Simulation summary

tetragonal Zr2N(100) slab (space group P4_2/mnm), Zr-terminated, with N beneath by DFT-r2SCAN → mean in-plane tensile surface stress 5.3 N/m
orthorhombic HgCd2Te3 (space group Cmc2_1), indium-for-cadmium substitution by DD-RSH-CAM → E(+/0) - E_VBM 1.40 eV, E_CBM - E(+/0) 0.00 eV
tetragonal magnesium orthotitanate, samarium-for-magnesium substitution, 4c site (0.25, 0.25, 0.38), most favorable growth conditions for this defect by r²SCAN with HSE06 band edges (remark: further charges may be stable) → formation energy at the VBM for charge state +1 -2.88 eV, formation energy at the VBM for charge state 0 1.32 eV
Ca2PtSnO6 (space group P21/c), O vacancy, site 4e at 0.14 0.2 0.45 by r²SCAN with HSE06 band edges → E(2+/+) - E_VBM 0.44 eV, E_CBM - E(2+/+) 2.31 eV, E(+/0) - E_VBM 1.11 eV, E_CBM - E(+/0) 1.64 eV, E(0/-) - E_VBM 2.46 eV, E_CBM - E(0/-) 0.30 eV
cubic Sr3Ta4O12(310) slab (space group Im-3), terminated by half a plane of O, with 2 O and Sr2Ta2O2 beneath by DFT-r2SCAN → electron work function 3.04 eV
orthorhombic Mg3MoN4 (space group Pmn2_1), hydrogen interstitial by DFT-HSE06 (remark: further charges may be stable) → E(+/-) - E_VBM 3.03 eV, E_CBM - E(+/-) 1.23 eV
cubic NaPrTe2(211) slab (space group Fd-3m), terminated by half a plane of NaPrTe2, with NaPrTe2 beneath, from the bulk band edges by r²SCAN+rVV10 (remark: 4f levels left out) → EA 3.66 eV
monoclinic YAl3N4 (space group Cm), nitrogen-on-aluminum antisite, site at 0.75 0 0.41, multiplicity 2, Wyckoff letter a by r²SCAN with HSE06 band edges (remark: further charges may be stable) → emission FWHM at room temperature for hole capture in charge state -1 0.64 eV
4H-silicon carbide (space group P6_3mc), pair made of a fluorine-for-carbon substitution and a silicon-on-carbon antisite by DFT-HSE06 → metastable E(3+/2+) - E_VBM 0.83 eV, metastable E_CBM - E(3+/2+) 2.31 eV, metastable E(2+/+) - E_VBM 0.21 eV, metastable E_CBM - E(2+/+) 2.93 eV
zinc-blende SiGe (space group F-43m), B on Si's site next to Ga on Si's site, an ordered alloy by DFT-r2SCAN (remark: B_Si–Ga_Si(-2) can rearrange into a lower defect) → lowest energy found at a separation of 5.55 Å relative to the nearest-neighbor pair (charge state -2) -0.07 eV
Pd2MnIn (space group Fm-3m), (100) surface, ending in half a plane of MnIn over 2 Pd by DFT-r2SCAN → local magnetic moment of the topmost Mn atoms 4.32 Bohr magnetons
cubic Sc4C3 (space group I-43d), zinc-for-scandium substitution, growth conditions giving the lowest defect formation energy by r²SCAN with HSE06 band edges → formation energy at the VBM for charge state 0 1.95 eV, formation energy at the VBM for charge state -1 1.95 eV
AuInSe2 (space group I-42m), (103) surface, ending in Se over In by r²SCAN+rVV10 → filled surface-state level above Ev 0.28 eV, mean in-plane tensile surface stress 0.1 N/m
2H-tantalum disulfide, dilute limit of Sb doping by r²SCAN+rVV10 (remark: it replaces Ta) → solution enthalpy at the solid solubility limit 1.49 eV, solute misfit volume 6.0 Å³ per solute atom
orthorhombic Li2BaSi(001) slab (space group Pmmn), Ba-terminated, with Si beneath by DFT-r2SCAN → electron work function 1.94 eV
rhombohedral KSb(PO4)2 (space group R-3), neutral phosphorus vacancy, P-rich by DFT-r2SCAN → formation energy without structural relaxation 15.76 eV, change in total magnetic moment 1 Bohr magnetons